Task: estimate the ωB97M-V/C-PCM//B3LYP-D4 with no outer waters and a literature proton hydration energy result for the acid dissociation [MoO(O$_2$)$_2$(H$_2$O)$_2$] ⇌ [MoO(O$_2$)$_2$(OH)]⁻ + H$_2$O + H⁺ in aqueous solution (ligand, in any protonation state: peroxide) (remark: the same calculation in ωB97M-V/SMD missed its lab check).
Answer: acid ionization constant (pK_a) at 25 °C -4.7

Q: What does r²SCAN-D4/SMD//B3LYP-D4 with no outer waters and a literature proton hydration energy give for [Ni(C$_3$H$_4$N$_2$)(H$_2$O)$_5$]²⁺(aq) ⇌ [Ni(C$_3$H$_4$N$_2$)(OH)(H$_2$O)$_4$]⁺(aq) + H⁺(aq) (ligand, in any protonation state: pyrazole) (remark: the same calculation in ωB97M-V/SMD missed its lab check; the method's mean absolute error on like measurements is 4.0 log units)?
A: The acid ionization constant (pK_a) at 25 °C is 9.4.